First-principles data

Crystal & Symmetry & Case & Theory & Remark & Smallest-magnitude principal value of the ²⁷Al hyperfine tensor [MHz] & Intermediate-magnitude principal value of the ²⁷Al hyperfine tensor [MHz] & Largest-magnitude principal value of the ²⁷Al hyperfine tensor [MHz] \\
\hline
wurtzite AlN & P63mc & Zr on Al's site next to interstitial H, charge +1, spin 1/2, about Cs symmetry, nucleus: Al with 4 N at 1.88 to 1.90 Å, 3.63 Å from the atom with the most spin & hybrid DFT (HSE06) & this charge is never the stable one; the isotropic part lacks core polarization & 7.21 & 7.57 & 9.90 \\